{"compound": "Mg2Ti2WN5", "space_group": "P63/mmc", "method": "r2SCAN, for the best-conducting or the mean polarisation", "remark": "above a zero of ε1 at 1.03 eV that is too damped to count", "lowest plasmon energy (best-conducting or mean polarization) [eV]": 12.46}